| Compound | System | Method | Remark | BE(O 1s) relative to E_vac of the surface prior to adsorption (single-line experimental calibration) [eV] | O 1s core-level shift with respect to the substrate line [eV] |
|---|---|---|---|---|---|
| wurtzite ZnO(10-10) fluorinated to 11.9 F/nm² | surface O atom (bonded to 4 Zn; 1.6 Å below the adsorbate-free surface's top heavy atom) beside intact adsorbed iPrOH, adsorption density 0.75 nm⁻² | PBEsol ΔSCF on r²SCAN+rVV10 geometries | its lab check passed, but had no case like this; the surface is metastable, as it has a lower form; a bond of the surface opens | 537.32 | 0.13 |